HSEsol run on SnHf3Se8, isolated sheet (remark: doubtful: it includes the strain energy of another functional's geometry) finished: enthalpy of mixing from the two-dimensional end members SnSe2 and HfSe2 of the same structure type = 41.70 meV atom⁻¹